First-principles data

When the reaction [C4H9S]* + MoCl5 → Cl* + [C4H9S]MoCl4 at a full inhibitor layer of butanethiol (bound by BuSH → C4H9S* + ½ H2; 5.9 per nm²) on bare Cu(100) surface (1.01 nm² cell, gas at 10 Pa) is calculated with transition-state theory on r2SCAN+rVV10 (remark: not checked against measurements; a lower path may exist; an inhibitor lifts off the surface, over an unknown barrier; each molecule is taken to wait as the bound ion; from a constrained structure, not a true saddle; includes a rearrangement of the surface; other bonds change too; the top may be a constrained point on the way into the layer; with estimated vibrations), the log10 of the rate constant of the reverse reaction in s⁻¹ at 400 °C is 5.8 and the log10 of the reactive sticking coefficient at 400 °C is -5.3.
We ran transition-state theory on rev-vdW-DF2//r2SCAN+rVV10 on the reaction Ru(tmm)(CO)3 → Ru(tmm)(CO)2* + CO (Ru(tmm)(CO)3 = tricarbonyl(trimethylenemethane)ruthenium) at a full inhibitor layer of aniline (bound by aniline + OH* → C6H6N* + H2O; 2.7 per nm²), less one molecule per cell, on a-MoO₃ with 4.1 OH/nm² (Mo native oxide model) (1.46 nm² cell, gas at 10 Pa) (remark: not checked against measurements; a structure isn't fully relaxed; from a constrained structure, not a true saddle; one patch of a glass that a learned potential made; with estimated vibrations) and found that its log10 of the rate constant of the reverse reaction in s⁻¹ at 250 °C is 5.6.
We ran transition-state theory on rev-vdW-DF2//r2SCAN+rVV10 on the reaction Si-H* + Mo(PhEt)2 → Si-Mo(PhEt)(PhEt·H)* (Mo(PhEt)2 = bis(ethylbenzene)molybdenum) on (101)-oriented α-cristobalite SiO₂ with surface Si–H species at an areal density of 4.9 nm⁻² (1.63 nm² cell, gas at 10 Pa) (remark: this method missed its lab check on sticking probabilities; a lower path may exist; the path runs on past a lower product; the saddle may be that of another motion; with estimated vibrations) and found that its log10 of the rate constant of the reverse reaction in s⁻¹ at 250 °C is 9.6.
We ran transition-state theory on optB88-vdW//r2SCAN+rVV10 on the reaction O-H* + MoCl5 → O-MoCl4* + HCl at a full inhibitor layer of (dimethylamino)trimethylsilane (bound by SiMe3(NMe2) + H* → SiC3H9* + C2H7N; 3.4 per nm²), less one molecule per cell, on (OH + H)/Si(100)-(2×1) (1 OH and 1 H per dimer, all OH on the same side of the row) (1.18 nm² cell, gas at 10 Pa) (remark: not checked against measurements; its electronic state is in doubt; with estimated vibrations) and found that its log10 of the rate constant of the reverse reaction in s⁻¹ at 400 °C is 2.9 and its log10 of the reactive sticking coefficient at 400 °C is -6.3.
We ran transition-state theory on optB88-vdW//r2SCAN+rVV10 on the reaction MoCl5 → MoCl4* + Cl* at a full inhibitor layer of butylphosphonic acid (bound by BuPO3H2 → PC4H10O3* + ½ H2; 5.2 per nm²), less one molecule per cell, on bare cubic TaN(100), distorted (1.54 nm² cell, gas at 10 Pa) (remark: not checked against measurements; each molecule is taken to wait as the bound ion; from a constrained structure, not a true saddle; the ideal slab's distortion is peculiar to this cell; the reference layer relaxed to a lower form; the top may be a constrained point on the way into the layer; with estimated vibrations) and found that its log10 of the rate constant of the reverse reaction in s⁻¹ at 400 °C is 4.4.
We ran transition-state theory on rev-vdW-DF2//r2SCAN+rVV10 on the reaction Ru(EtCp)2 → Ru(EtCp)* + EtCp* (Ru(EtCp)2 = bis(ethylcyclopentadienyl)ruthenium) on bare Ir(111) surface (1.02 nm² cell, gas at 10 Pa) (remark: this method missed its lab check on sticking probabilities; a higher saddle may lie on the way; crowded by its periodic images) and found that its log10 of the rate constant of the reverse reaction in s⁻¹ at 250 °C is 4.2 and its log10 of the reactive sticking coefficient at 250 °C is 0.0.
We ran transition-state theory on optB88-vdW//r2SCAN+rVV10 on the reaction [C4H9S]* + Si(NCO)4 → NCO* + [C4H9S]Si(NCO)3 at a full inhibitor layer of butanethiol (bound by BuSH → C4H9S* + ½ H2; 5.9 per nm²) on bare Mo(110) surface (1.54 nm² cell, gas at 10 Pa) (remark: not checked against measurements; from a constrained structure, not a true saddle; the top may be a constrained point on the way into the layer; with estimated vibrations) and found that its log10 of the rate constant of the reverse reaction in s⁻¹ at 250 °C is 3.6 and its log10 of the reactive sticking coefficient at 250 °C is -30.3.
We ran transition-state theory on r2SCAN+rVV10 on the reaction Mo(cht)(CO)3 → C10H7MoO3* + H* (by C-H scission, on the surface's metal atoms; Mo(cht)(CO)3 = tricarbonyl(cycloheptatriene)molybdenum) at a full inhibitor layer of pyridine (bound by pyridine → C5H4N* + ½ H2; 4.5 per nm²) on clean TiN (100) facet (1.78 nm² cell, gas at 10 Pa) (remark: not checked against measurements; a higher saddle may lie on the way; other bonds change too; with estimated vibrations) and found that its log10 of the rate constant of the reverse reaction in s⁻¹ at 250 °C is -2.2.
We ran transition-state theory on optB88-vdW//r2SCAN+rVV10 on the reaction [C3H2N2]H* + MoCl5 → [C3H2N2]MoCl4* + HCl at a full inhibitor layer of imidazole (bound by imidazole → C3H3N2* + ½ H2; 6.1 per nm²) on bare W(110) surface (1.48 nm² cell, gas at 10 Pa) (remark: not checked against measurements; each molecule is taken to wait as the bound ion; from a constrained structure, not a true saddle; with estimated vibrations) and found that its log10 of the rate constant of the reverse reaction in s⁻¹ at 400 °C is 5.4 and its log10 of the reactive sticking coefficient at 400 °C is -1.4.
We ran transition-state theory on rev-vdW-DF2//r2SCAN+rVV10 on the reaction MoO2Br* + H2 → MoHO2* + HBr on a-Ta₂O₅ (4.7 OH/nm²) bearing O-MoO₂Br* from O-H* + MoO₂Br₂ → O-MoO₂Br* + HBr (1.27 nm² cell, gas at 10 Pa) (remark: not checked against measurements; one patch of a glass that a learned potential made; the precursor's own reaction is doubtful; the slab has a lower form) and found that its log10 of the rate constant of the reverse reaction in s⁻¹ at 250 °C is 9.7, its activation energy from the local Arrhenius slope for gaseous product desorption at 250 °C is 0.22 eV, its log10(k_des/s⁻¹) of the gaseous product at 250 °C is 12.6 and its log10 of the reactive sticking coefficient at 250 °C is -16.8.
We ran transition-state theory on rev-vdW-DF2//r2SCAN+rVV10 on the reaction Ru(tmm)(CO)3 → Ru(tmm)(CO)2* + CO* (Ru(tmm)(CO)3 = tricarbonyl(trimethylenemethane)ruthenium) at a full inhibitor layer of dichlorodimethylsilane (bound by SiMe2Cl2 → SiC2H5Cl2* + ½ H2; 2.5 per nm²), less one molecule per cell, on bare Ru(0001) surface (1.57 nm² cell, gas at 10 Pa) (remark: not checked against measurements; the inhibitors move aside, over an unknown barrier; with estimated vibrations) and found that its log10 of the rate constant of the reverse reaction in s⁻¹ at 250 °C is 11.8 and its log10 of the reactive sticking coefficient at 250 °C is 0.0.
When the reaction OH* + aniline → NHPh* + H2O on Si-OH/Ge-H-terminated Si₀.₅Ge₀.₅(100), every dimer having OH on its Si and H on its Ge, on alternate sides of the row (1.22 nm² cell, gas at 10 Pa) is calculated with transition-state theory on rev-vdW-DF2//r2SCAN+rVV10 (remark: this method missed its lab check on sticking probabilities; a higher saddle may lie on the way; one random arrangement of the alloy), the log10 of the rate constant of the reverse reaction in s⁻¹ at 250 °C is 0.8.